r2SCAN+rVV10 predicts that wurtzite GaN with Be on 4.17% of the cation sites and O on 4.17% of the anion sites (stress-free, one quasi-random Ga46Be2N46O2 cell, uniform polarization reversal through the layered hexagonal structure) has a transition-state cell volume normalized per cation site of 22.05 Å³, a (c/a)_TS of 1.446 and a theoretical energy gap (at the transition state) of 1.91 eV.

r2SCAN+rVV10 gives polar Pca2₁ HfO₂ containing Sr on 3.12% of cation sites together with compensating O-site vacancies on 1.56% of O sites ((111) film, equibiaxial strain +1%, one SQS realization, cell contents Hf₃₁SrO₆₃) a cell volume per cation of 33.75 Å³, a mean displacement of the anions along the polar axis from the cubic fluorite positions of 0.272 angstrom and an average in-plane normal stress, (σ1 + σ2)/2, tension positive of 3.6 GPa.